GGA-PBEsol gives CrMoN2 in P-6m2 (remark: not the ground state) a mean atomic volume of 8.9 Å3/atom.
LDA predicts that cubic spinel In2O4Zn has a formation enthalpy of -1.81 eV atom⁻¹.
MS2 predicts that ordered Nb0.75Ta0.25Si2 in C222 has a N(E) within ~0.4 eV of EF of 0.302 states/eV per atom.
SCAN gives PbAl2ZrO6 in P4/mmm (on the lattice of BaAl2ZrO6) (remark: doubtful) a directional harmonic mean hole mass ⟨1/mh*⟩⁻¹ of 1.852 m_e.
bond-order (force field) gives Cd3SeTe2 in P3m1 (-1.2% [0001] uniaxial strain) a ΔE vs. the undeformed cell of 0.784 meV/atom and a uniaxial stress (tension positive) of -0.654 GPa.
LAK predicts that CSi9 in I-4m2 has a computed minimum vertical band gap of 0.246 eV.
GGA-PBEsol gives Ga2AlP3 in I-4m2 (+1% uniaxial strain along [100], other dimensions held) a ⟨dNN⟩ of 2.364 Å, a minimum first-shell distance around P of 2.361 Å and a maximum first-shell bond length around phosphorus of 2.373 Å.
PET-MAD-S 1.6+D3(BJ) (machine-learned potential) predicts that O6PbSrTi2 in I4mm (+0.75% [100] uniaxial strain) has a ΔE vs. the undeformed cell of 0.544 meV/atom and a uniaxial stress (tension positive) of 1.894 GPa.